Computed values

Compound; Space group; Functional; Result
cubic ZrSnPt6; Fm-3m, no. 225; PBEsol; "longitudinal acoustic velocity (polycrystalline average) 4.489 km/s; polycrystalline transverse sound velocity 2.241 km/s; Debye temperature from elastic constants 296.9 K"
tetragonal Ta2Hf5; I4/mmm, no. 139; r2SCAN; enthalpy of formation 0.11 eV/atom